At the GGA-PBEsol level, monoclinic Ge5SSe2Te2(010) [Cm, monoclinic] (thickness t = 4.0 Å) shows an average nearest-neighbor distance of 2.549 angstrom, a slab thickness between the outermost nuclei of 2.150 angstrom and a minimum nearest-neighbour distance of 2.400 angstrom.
At the rVV10 level, Pb substituting for Sb in GaGe2SbTe5 [P3m1] (1 in 4) shows a density of states within about 0.4 eV of the Fermi energy of 0.380 states/eV per atom.
At the LDA level, As substituting for S (next to 3 W) in hexagonal WMoS4 [P-6m2, hexagonal] (sublattice concentration 1/16) (remark: doubtful: it includes the strain energy of another functional's geometry) shows a ΔE_sub of 2.35 eV.
According to PBE+D3(BJ), tetragonal Ag2CuIn(100) [I-4m2, tetragonal] (thickness t = 8.1 Å) has a work function φ of 4.24 eV.
At the GGA-PBEsol level, cubic aluminum monophosphide(110) (thickness t = 7.7 Å) shows a surface formation energy of 0.99 J/m².
At the rev-vdW-DF2 level, a neutral C vacancy defect in rhombohedral ScNbC2 [R-3m, rhombohedral] (biaxially strained by -0.5% in the (0001) plane ({111} in cubic notation), cell of 28 atoms) shows a density of states within about 0.4 eV of the Fermi energy of 0.241 states/eV per atom.
According to GGA-PBEsol, trigonal In2GaAs3(11-20) [P3m1, trigonal] (thickness t = 6.3 Å) has an electron affinity of 4.65 eV.
According to GGA-PBEsol, Ga substituting for C in rhombohedral CaCdC2O6 [R-3, rhombohedral] (sublattice concentration 1/8) has a unit-cell edge length a of 5.056 angstrom, a c of 16.52 angstrom, a mean dopant–neighbour distance over the 3 closest atoms of 1.760 angstrom and a per-atom volume change ΔV/V0 of 3.018 %.
At the GGA-PBEsol level, Si substituting for Co in Li2CoNiO4 [Imma] (1 in 4) shows a unit-cell edge length a of 5.638 angstrom, a unit-cell edge length b of 5.582 angstrom, a c of 8.221 angstrom, a mean dopant–neighbour distance over the 6 closest atoms of 1.810 angstrom and a per-atom volume change ΔV/V0 of 0.032 %.
At the LDA level, tetragonal ZrTi4N5(110) [I4/mmm, tetragonal] (thickness t = 4.3 Å) shows a surface formation energy of 1.70 J/m².
According to GGA-PBE, trigonal InBP2(11-20) [P3m1, trigonal] (thickness t = 5.5 Å) has an average nearest-neighbor distance of 2.096 angstrom, a slab thickness between the outermost nuclei of 4.326 angstrom and a minimum nearest-neighbour distance of 1.906 angstrom.
According to GGA-PBE, a neutral S vacancy defect in a sheet of tungsten(IV) sulfide (WS2) (36-atom host supercell) has an electron affinity of 4.37 eV.
According to GGA-PBEsol, zircon-type lanthanum orthovanadate(110) (thickness t = 5.3 Å) has a surface formation energy of 0.65 J/m².
At the TPSS level, orthorhombic Cs2PbSnI5Cl [Pmmm, orthorhombic] (remark: doubtful: it includes the strain energy of another functional's geometry) shows a mixing enthalpy with respect to P4/mmm Cs2PbSnCl6 and P4/mmm Cs2PbSnI6 of 30.68 meV per atom.
According to SevenNet-l3i5 (machine-learned potential), Zr substituting for Nb in D022 NbAl3 [I4/mmm] (1 in 9) has a ΔE_sub of -0.19 eV.
At the GGA-PBE level, a two-dimensional crystal of Sc4SeTe2S3 shows an average nearest-neighbor distance of 2.601 angstrom, a thickness between the outermost atoms of 6.888 angstrom, a unit-cell edge length a of 3.568 angstrom, a unit-cell edge length b of 14.52 angstrom, a mean nearest-neighbour (NN) distance of tellurium for a coordination number of 3 of 2.909 angstrom and a mean nearest-neighbour (NN) distance of sulfur for a coordination number of 3 of 2.562 angstrom.